- cubic indium oxide, substitutional Bi impurity at the In site (Bi_In), charge +1, spin 1/2, on the In site with 6 O at a mean 2.19 Å, about C2 symmetry, nucleus: In with 6 O at 2.15 to 2.20 Å, 3.89 Å from the atom with the most spin, mean of 2 alike: r2SCAN on HSE06 geometries NQCC of ¹¹⁵In 144 MHz, spin density integrated over the atom's Voronoi cell 0.002 electrons
- monoclinic IGZO (No. 10), N–vacancy defect pair (N_O–V_In), Ga and Zn ordered in rows, charge +1, spin 1/2, on the In site with 6 O at a mean 2.19 Å and the O site with 1 Ga and 3 In at a mean 2.15 Å, about C1 symmetry, nucleus: In with 6 O at 2.08 to 2.44 Å, 3.32 Å from the atom with the most spin: PBEsol on HSE06 geometries NQCC of ¹¹⁵In 253 MHz, spin density integrated over the atom's Voronoi cell 0.014 electrons
- m-hafnium oxide, In–Cu defect pair (In_Hf–Cu_i), charge +1, spin 1/2, about C1 symmetry, nucleus: In with 7 O at 2.11 to 2.38 Å and 1 Cu at 2.51 Å, part of the defect, 2.51 Å from the atom with the most spin: r2SCAN on HSE06 geometries NQCC of ¹¹⁵In -109 MHz, spin density integrated over the atom's Voronoi cell -0.003 electrons
- gallium nitride, Fe–In defect pair (Fe_Ga–In_Ga), charge 0, spin 5/2, about Cs symmetry, nucleus: In with 4 N at 2.10 to 2.11 Å, part of the defect, 3.21 Å from the atom with the most spin: hybrid DFT (HSE06) NQCC of ¹¹⁵In 26.1 MHz, η_Q 0.72, spin density integrated over the atom's Voronoi cell 0.008 electrons, atomic s spin population ρ_s (PAW sphere) 0.001 electrons, N_p↑ − N_p↓ in the atom's PAW sphere 0.005 electrons, atomic d spin population ρ_d (PAW sphere) 0.003 electrons
- tetragonal rutile tin dioxide, Al–In defect pair (Al_Sn–In_Sn), charge -1, spin 1/2, about Cs symmetry, nucleus: In with 6 O at 2.11 to 2.31 Å, part of the defect, 2.31 Å from the atom with the most spin: hybrid DFT (HSE06) NQCC of ¹¹⁵In 168 MHz, η_Q 0.29, spin density integrated over the atom's Voronoi cell -0.004 electrons, atomic s spin population ρ_s (PAW sphere) -0.002 electrons, N_p↑ − N_p↓ in the atom's PAW sphere -0.004 electrons, atomic d spin population ρ_d (PAW sphere) -0.001 electrons